Calculated properties

[RPBE on r²SCAN geometries] Pd on W's site in amorphous Ru46W28N26, mean over sites (remark: not checked against measurements; a learned potential made the glass; only 2 sites gave a value; sites were chosen for an easy hop of the host's atom): Eb(solute–V_W), neighbouring pair, positive for attraction = -0.08 eV
[PBEsol on r²SCAN geometries] substitutional Ru on the W site in amorphous W39Si23N38, avg. over sites (remark: not checked against measurements; a learned potential made the glass; some hops differ from the host atom's; sites were chosen for an easy hop of the host's atom): Eb(solute–V_W), neighbouring pair, positive for attraction = 0.07 eV, difference in vacancy-mediated diffusion activation energy from W self-diffusion, taken as barrier difference less vacancy binding energy = -0.15 eV
[PBEsol on r²SCAN geometries] substitutional Re on the W site in amorphous Ru46W28N26, avg. over sites (remark: not checked against measurements; a learned potential made the glass; only 2 sites gave a value; sites were chosen for an easy hop of the host's atom): Eb(solute–V_W), neighbouring pair, positive for attraction = 0.21 eV, Em into a neighbouring V_W = 1.43 eV, difference in vacancy-mediated diffusion activation energy from W self-diffusion, taken as barrier difference less vacancy binding energy = -0.07 eV